First-principles data

compound; symmetry; case; functional; remark; result
NaCu3Te2; R-3m, #166; -; DFT (r2SCAN); -; magnetic moment per atom 0.00 Bohr magnetons per atom
Li2FeScSi4O12; C2; -; HSE06, on the structure from r2SCAN+U, of the electrons alone, at long wavelengths; -; "double refraction 0.023; refractive index 1.739"
LaGdO2; R-3m, #166; temperature: 300; Boltzmann equation in PET-OMat, on a structure that the potential relaxed and DFT didn't; "without scattering by electrons or spins; metallic, and in good metals electrons carry most of the heat; the lattice part leaves out scattering by electrons, so may be too high"; "mean lattice thermal conductivity κL at 300 K (BTE, machine learning potential) 17.12 W m⁻¹ K⁻¹; κL along the highest-κL direction (BTE, MLIP, 300 K) 19.07 W m⁻¹ K⁻¹; LTC in the most thermally resistive direction at 300 K from the phonon Boltzmann equation with MLIP force constants 13.21 W m⁻¹ K⁻¹; κL anisotropy (max/min) at 300 K from the phonon BTE with an ML potential 1.44; κL,avg (300 K, isotopically pure, BTE, MLIP) 17.92 W m⁻¹ K⁻¹; a-axis lattice thermal conductivity at 300 K (BTE, machine-learned potential) 19.07 W m⁻¹ K⁻¹"
In3SbTe2; P-3m1, #164; -; r2SCAN+rVV10; -; "elastic shear modulus 27 GPa; Young modulus 69 GPa"
ZrNi5B2; Amm2, #38; -; DFT (r2SCAN); -; computed Eg 0.00 eV
KZn4Sb3O12; R3, #146; -; DFT (r2SCAN); -; computed Eg (direct) 2.64 eV
Hg2SnSiAs4; I-4, #82; temperature: 300; Boltzmann equation in the hybrid HSE06; -; "phonon ⟨Γ/ω⟩ at 300 K (HSE06, BTE) 2.32 %; off-diagonal share of the lattice thermal conductivity at 300 K in an HSE06 BTE calculation 4.62 %"
K12Au5Bi; Immm; -; DFT (r2SCAN); the magnetic order is undecided; magnetic moment per atom 0.06 Bohr magnetons per atom